First-principles data

Within LAK on r2SCAN geometries, an In atom (bonded to 6 O at 2.08 to 2.63 Å) in a-InGaZnO4 at a low density of 5.24 g/cm³ (defect-free, quenched sample 1) (remark: such values missed their lab check, which had only other elements; a learned potential made the glass; the sign means little, as η is near 1) is found to have a quadrupole coupling constant C_Q of ¹¹⁵In of 206 MHz.